Task: estimate the r2SCAN result for In4PtIrSc2 [Amm2].
Answer: bare Drude plasma energy 3.81 eV, lowest of the three principal unscreened plasma energies 3.43 eV, lowest plasmon energy 13.23 eV, absorptance averaged over the solar spectrum in the opaque limit 44 %, luminous transmittance T_lum for a 10 nm thin film 20 % and spectral width of the hyperbolic regime 0.00 eV

Q: What does r2SCAN give for PtPdSb [P4/nmm]?
A: The bare Drude plasma energy is 4.94 eV, the lowest of the three principal unscreened plasma energies is 4.89 eV, the lowest plasmon energy is 14.27 eV, the −Re(ε)/Im(ε) at a wavelength of 633 nm is 0.23, the absorptance averaged over the solar spectrum in the opaque limit is 41 % and the luminous transmittance T_lum for a 10 nm thin film is 31 %.